With BEEF-vdW, we obtain for a neutral Te vacancy (5-fold site) in Hf2InTe4 (space group P2/m) (28-atom cell) a DOS near E_F (about ±0.4 eV) of 0.450 states/eV per atom.
Calculations on intermetallic Co₂PtNi₄ (space group Imm2) with r²SCAN yield a lowest zone-center optical phonon frequency (negative if imaginary) of 52.69 1/cm.
Calculations on the (112̄0) surface of tantalum tungsten molybdenum phosphide Ta₂WMoP₄ (space group P6̄m2) (8.1 Å thick film) with HSE06 (remark: doubtful: it includes the strain energy of another functional's geometry) yield an E_surf of 2.71 J m-2.
With r²SCAN, we obtain for intermetallic Sr₂Mg₃Ag₂ (space group C2/m) a DOS near E_F (about ±0.4 eV) of 0.510 states/eV per atom.
With r²SCAN, we obtain for an Ag_In center (site 1 of 2) in intermetallic CrAu₁₂In₃ (space group P4/mmm) (on 1 of 6 sublattice sites) (remark: doubtful) an energy of substitution of 0.11 eV.
Calculations on S substituting for N in HfTiN (space group P3m1) (1 in 9) with PBEsol yield a DOS near E_F (about ±0.4 eV) of 0.701 states/eV per atom.
Calculations on a neutral Si vacancy (site 2 of 2) in MoSi3C4 (space group Pmm2) (32-atom cell) with HSE06 yield a DOS near E_F (about ±0.4 eV) of 0.276 states/eV per atom.
Calculations on Pb substituting for Ag in Ba4AgIn (space group P4/mmm) (1 in 4) with PBEsol+D3(BJ) yield a DOS near E_F (about ±0.4 eV) of 0.953 states/eV per atom.